{"formula": "WCo", "sg": "P-6m2", "case": "(11-20)-oriented surface, film 4.0 angstroms in thickness", "xc": "RPBE", "work function [eV]": 4.0}